Calculated properties

tetragonal ordered Zr$_{0.25}$Ti$_{0.75}$O$_{2}$ in P$\bar{4}$m2, #115 by HSE06 -> calculated band gap 3.48 eV